DFT results

Compound & System & Functional & Remark & end-of-run kinetic energy of the non-escaping atoms at t = 567 fs [eV] & ΔE$_{pot}$(t$_{end}$ = 567 fs) [eV] & Energy transferred to the surrounding solid, modelled by damping, over the full 567 fs trajectory [eV] \\
\hline
H-terminated Si(100)-(2×1) (one H per dimer atom) & one impact of a neutral 25 eV Kr atom, incident along the surface normal, on a trajectory passing 1.92 Å from the Si atom 1.2 Å below the top and 0.14 Å from the Si atom 2.5 Å below the top, substrate at 0 K & r2SCAN molecular dynamics & the slab is thin for this impact; one trajectory, not a mean & 3.25 & 14.37 & 7.34 \\